Calculated properties

a shorted capacitor of wurtzite Al0.67Sc0.33N (0001) between Pt(111) electrodes, 8 cation planes thick, ordered alloy with zigzag chains of the rarer cation, fcc Pt strained to fit the film, abrupt single-domain model, with 1/3 N added for each outermost cation at its top interface, polarized away from the top interface, planes counted from the interface that the polarization points away from / r2SCAN+rVV10 (remark: not checked against measurements) / mean net Bader charge on the cations of cation layer 1: 2.22 e / mean net Bader charge on the cations of cation layer 2: 2.23 e / mean net Bader charge on the cations of cation layer 3: 2.23 e / mean net Bader charge on the cations of cation layer 4: 2.23 e / mean net Bader charge on the cations of cation layer 5: 2.23 e / mean net Bader charge on the cations of cation layer 6: 2.23 e
a shorted capacitor of polar (Pca21) Hf0.5Zr0.5O2 (001) between Hf-ended HfN(111) electrodes, 8 cation planes thick, ordered alloy, rock-salt HfN strained to fit the film, abrupt single-domain model, polarization counted from cubic fluorite, planes counted from the interface that the polarization points away from / r2SCAN+rVV10 (remark: not checked against measurements; the electrode is strained by up to 5.3%; the film became distorted at an interface) / mean net Bader charge on the cations of cation layer 1: 2.26 e / mean net Bader charge on the cations of cation layer 2: 2.67 e / mean net Bader charge on the cations of cation layer 3: 2.67 e / mean net Bader charge on the cations of cation layer 4: 2.67 e / mean net Bader charge on the cations of cation layer 5: 2.67 e / mean net Bader charge on the cations of cation layer 6: 2.63 e
a shorted capacitor of tetragonal (P4mm) BaTiO3 (001) between Ru-ended RuAl(001) electrodes, 17 cation planes thick, ending in BaO, CsCl-type RuAl strained to fit the film, abrupt single-domain model, planes counted from the interface that the polarization points away from / r2SCAN+rVV10 (remark: not checked against measurements; the electrode is strained by up to 5.9%) / mean net Bader charge on the cations of cation layer 1: 1.44 e / mean net Bader charge on the cations of cation layer 2: 2.27 e / mean net Bader charge on the cations of cation layer 3: 1.56 e / mean net Bader charge on the cations of cation layer 4: 2.29 e / mean net Bader charge on the cations of cation layer 5: 1.56 e / mean net Bader charge on the cations of cation layer 6: 2.29 e
a shorted capacitor of wurtzite AlN (0001) between Ti-ended TiN(111) electrodes, 10 cation planes thick, rock-salt TiN strained to fit the film, abrupt single-domain model, planes counted from the interface that the polarization points away from / r2SCAN+rVV10 (remark: not checked against measurements) / mean net Bader charge on the cations of cation layer 1: 2.39 e / mean net Bader charge on the cations of cation layer 2: 2.40 e / mean net Bader charge on the cations of cation layer 3: 2.40 e / mean net Bader charge on the cations of cation layer 4: 2.40 e / mean net Bader charge on the cations of cation layer 5: 2.40 e / mean net Bader charge on the cations of cation layer 6: 2.40 e